Simulation summary

Crystal  Symmetry  Theory  n(Np 5f) per atom summed over filled states  Occupied Np 5f band center relative to the valence band maximum [eV]  n(O 2p) per atom summed over filled states  Occupied O 2p band center relative to the valence band maximum [eV]
U2NpO6  P-3m1  r2SCAN+U  3.7  -1.91  4.7  -4.33